| Formula | Space group | Method | Density of states within about 0.2 eV of the Fermi level [states/eV per atom] | Shear modulus (Hill average) [GPa] | Young's modulus (Hill average) [GPa] | Elastic constant C11 [GPa] | Elastic constant C12 [GPa] | Elastic constant C13 [GPa] |
|---|---|---|---|---|---|---|---|---|
| CaHfGa | No. 129 | GGA-PBEsol | 0.751 | 26.90 | 69.28 | 94.50 | 24.90 | 42.34 |